(311) Cu3Au-type Cu₃Pt surface, 4.4 Å film
functional: MEAM (force field)
surface energy: 1.63 J/m2

(010) orthorhombic scandium(III) telluride surface [Immm], 8.7 Å film
functional: BEEF-vdW
remark: doubtful: it includes the strain energy of another functional's geometry
surface energy: 0.30 J/m2

(101) tetragonal AlCu₂Co₂ surface [I4/mmm], 8.2 Å film
functional: DFT-PBEsol
surface energy: 2.22 J/m2

(110) orthorhombic LaCa₃Ge₂ surface [Pmc2₁], 4.2 Å film
functional: DFT-r2SCAN
surface energy: 0.70 J/m2

(11-20) rhombohedral NiRhTi₂Sb₂ surface [R3m], 6.3 Å film
functional: DFT (LDA)
remark: doubtful: it includes the strain energy of another functional's geometry
surface energy: 1.71 J/m2

(11-20) rhombohedral KNCO surface [R3m], 12.5 Å film
functional: BLYP
surface energy: 0.19 J/m2

(100) orthorhombic In₃Hf₂Mg surface [Cmmm], 4.2 Å film
functional: DFT-HSE06
remark: doubtful: it includes the strain energy of another functional's geometry
surface energy: 1.50 J/m2

ThZn4 [I4/mmm], (100) surface, 4.2 Å film
functional: DFT-r2SCAN
surface energy: 1.33 J/m2